Computed values

## hydroxylated α-cristobalite SiO$_{2}$(101) (single silanols, 4.9 OH/nm²), band of the Si-O stretch of OH bonded to Si (mixed with the motion of the slab's own bonds; one mode per cell) at the reacting site after the step O-HfCl3* + H2Se → O-HfCl2(SeH)* + HCl (earlier: HfCl4 binds at O-H and loses Cl as HCl), 1.6 nm² per periodic cell
rev-vdW-DF2 results
remark: such values missed their lab check in r2SCAN+rVV10; the product may have lower forms
harmonic wavenumber: 916 cm-1